First-principles data

A two-dimensional crystal of PbTiPBr was studied in DFT (PBEsol), where its density of states within about 0.2 eV of the Fermi level equals 0.762 states/eV per atom, its spin polarisation near the Fermi level equals 22.58 % and its largest spin moment on one atom equals 0.279 μB. Within optB88-vdW, bct Sn (I4/mmm) (started as I4/mmm) is found to have a density of states within about 0.2 eV of the Fermi level of 0.546 states/eV per atom and a mean Fermi velocity of 15.00 10⁵ m/s. Within DFT (PBEsol), VCuOTe (P4/nmm) (+1% biaxial strain parallel to (001), zero out-of-plane strain) is found to have a density of states within about 0.2 eV of the Fermi level of 0.572 states/eV per atom, a spin polarisation near the Fermi level of 72.88 %, a largest spin moment on one atom of 2.036 μB, an energy relative to the unstrained cell of 1.921 meV/atom and a mean in-plane stress, positive in tension of 2.050 GPa. Within PW91, InCuAgNi3 (P-6m2) (under an applied pressure of 2.5 GPa) is found to have a density of states within about 0.2 eV of the Fermi level of 0.622 states/eV per atom. Within DFT (PBE), InBAsBi (R3m) (in the InBAsSb lattice) (remark: doubtful) is found to have a density of states within about 0.2 eV of the Fermi level of 0.066 states/eV per atom. Within DFT (PBEsol), AlV2Y2Sb (Amm2) (remark: not the ground state) is found to have a density of states within about 0.2 eV of the Fermi level of 1.075 states/eV per atom, a spin polarisation near the Fermi level of -1.92 % and a largest spin moment on one atom of 1.163 μB. BaSi (Cmcm) was studied in PBEsol+SOC, where its density of states within about 0.2 eV of the Fermi level equals 0.362 states/eV per atom and its mean Fermi velocity equals 3.331 10⁵ m/s. Ti2S3Se (P3m1) was studied in PBE+D3(BJ), where its density of states within about 0.2 eV of the Fermi level equals 0.224 states/eV per atom. Within PW91, SnSi (Pmma) is found to have a density of states within about 0.2 eV of the Fermi level of 0.142 states/eV per atom. Within r2SCAN meta-GGA, Pt2Pd2GeSi3 (Pm) (in the Ni2Pt2GeSi3 lattice) is found to have a density of states within about 0.2 eV of the Fermi level of 0.206 states/eV per atom. VBiTe4 (P-6m2) was studied in r2SCAN meta-GGA, where its density of states within about 0.2 eV of the Fermi level equals 0.461 states/eV per atom, its spin polarisation near the Fermi level equals 20.76 % and its largest spin moment on one atom equals 1.342 μB. Within DFT-LDA, Li4BaMgSi2 (Pmm2) (remark: doubtful: the average over energy may be far from the value at the Fermi level itself, and can even change the other way) is found to have a density of states within about 0.2 eV of the Fermi level of 0.176 states/eV per atom. Within DFT (PBE), PbAgAuNi (R-3m) (under an applied pressure of 5 GPa) is found to have a density of states within about 0.2 eV of the Fermi level of 0.438 states/eV per atom. MoZrN2 (R-3m) was studied in DFT (PBE), where its density of states within about 0.2 eV of the Fermi level equals 0.550 states/eV per atom. hexagonal niobium diboride was studied in r2SCAN meta-GGA, where its density of states within about 0.2 eV of the Fermi level equals 0.329 states/eV per atom and its mean Fermi velocity equals 8.560 10⁵ m/s. MoSi2C3 (Imm2) was studied in DFT-LDA, where its density of states within about 0.2 eV of the Fermi level equals 0.473 states/eV per atom. NaCl-type indium monoarsenide was studied in DFT-LDA, where its density of states within about 0.2 eV of the Fermi level equals 0.542 states/eV per atom and its mean Fermi velocity equals 8.890 10⁵ m/s. HfTi3N4 (R-3m) (-1% uniaxial strain along [0001]) was studied in r2SCAN meta-GGA, where its density of states within about 0.2 eV of the Fermi level equals 0.376 states/eV per atom, its energy relative to the unstrained cell equals 1.353 meV/atom and its uniaxial stress, positive in tension equals -4.114 GPa. Within r2SCAN meta-GGA, NbZrPbSrO6 (P4mm) (under an applied pressure of 5 GPa) is found to have a density of states within about 0.2 eV of the Fermi level of 0.351 states/eV per atom. Within DFT (PBE), HfTiCN (P4/mmm) ([001] axis strained uniaxially by -0.8%) is found to have a density of states within about 0.2 eV of the Fermi level of 0.307 states/eV per atom, a mean Fermi velocity of 6.416 10⁵ m/s, an energy relative to the unstrained cell of 1.269 meV/atom and a uniaxial stress, positive in tension of -4.583 GPa. Within DFT-LDA, Se (Pm-3m) is found to have a density of states within about 0.2 eV of the Fermi level of 0.474 states/eV per atom, a mean Fermi velocity of 16.61 10⁵ m/s and an energy relative to the P3221 structure of 72.14 meV/atom. ReSTe (P6_3mc) was studied in DFT-LDA, where its density of states within about 0.2 eV of the Fermi level equals 0.769 states/eV per atom. VTa2C3 (Immm) was studied in DFT-LDA, where its density of states within about 0.2 eV of the Fermi level equals 0.415 states/eV per atom. Within DFT (PBE), HgCdO2 (P4/mmm) ((001)-plane biaxial strain: -1.5%) is found to have a density of states within about 0.2 eV of the Fermi level of 0.163 states/eV per atom, a mean Fermi velocity of 3.583 10⁵ m/s, an energy relative to the unstrained cell of 1.902 meV/atom and a mean in-plane stress, positive in tension of -1.601 GPa.